* tetragonal Nb-Pd compound NbPd (P4/nmm, #129): PET-OMat-S (machine-learned potential) volume 16.9 Å³ per atom
* monoclinic Sr<sub>2</sub>AgAuO<sub>4</sub> (strontium silver gold oxide) (C2/m, #12): DFT (r2SCAN) (remark: without LO-TO splitting) highest zone-center phonon frequency 554 cm⁻¹
* orthorhombic NiAgC<sub>4</sub>N<sub>4</sub> (Cmcm, #63): BEEF-vdW (remark: doubtful: it relaxed to a cell whose proportions differ from the given one's by over 8%) largest spin moment on one atom 0.475 μB
* monoclinic CsVBr<sub>6</sub> (cesium vanadium bromide) (C2/m, #12): DFT (r2SCAN) lattice constant a 10.87 Å, lattice constant b 7.380 Å, lattice constant c 8.846 Å, density 3.811 g/cm³, mean distance to the nearest neighbour 2.599 Å, β of the conventional cell 125.5 °
* Cu3AsS4 (I-42m), +1% uniaxial strain along [100]: DFT (r2SCAN) lowest optical phonon at the zone centre (negative if imaginary) 73.93 cm⁻¹
* orthorhombic Ba<sub>2</sub>HfOS<sub>3</sub> (Immm, #71): MS1 formation energy -2.44 eV per atom
* rhombohedral MnGaF<sub>6</sub> (manganese gallium fluoride) (R-3, #148): DFT (r2SCAN) volume 12.1 Å³ per atom
* cubic La<sub>6</sub>LuScO<sub>2</sub> (lanthanum lutetium scandium oxide) (Fm-3m, #225), +0.5% biaxial strain in the (001) plane: DFT (r2SCAN) lowest optical phonon at the zone centre (negative if imaginary) 42.70 cm⁻¹
* trigonal Mg<sub>2</sub>TiO<sub>4</sub> (magnesium titanium oxide) (P-3m1, #164): DFT (r2SCAN) static dielectric constant 9.5 [experimental value: Mg2TiO4 (phase not stated): static permittivity 14 (ceramic, approximate value)]
* tetragonal Mg-Hf-Pd compound Mg<sub>2</sub>Hf<sub>2</sub>Pd (I4/mmm, #139): DFT (PBEsol) formation energy -0.15 eV per atom
* Cd2Sn2S3Se (Cm), on the lattice of Pb2Sn2S3Se: hybrid DFT (HSE06) calculated smallest direct gap 1.488 eV
* cubic Si<sub>4</sub>C<sub>3</sub>Ge (P-43m, #215): TASK density of states within about 0.2 eV of the Fermi level 0.101 states/eV per atom
* triclinic Li<sub>2</sub>ZnSnS<sub>3</sub>Se (P1, #1): HSEsol calculated smallest direct gap 3.102 eV, hole mass (harmonic mean over directions) 0.572 m_e
* cubic Ca<sub>2</sub>Sn (Fm-3m, #225): DFT (PBEsol) volume 34.7 Å³ per atom
* monoclinic Sn<sub>2</sub>PtS<sub>4</sub>Se<sub>2</sub> (C2/m, #12), -0.5% biaxial strain in the (100) plane: r²SCAN50 calculated smallest direct gap 4.127 eV
* YCuSi (P4/nmm): BEEF-vdW formation energy -0.63 eV per atom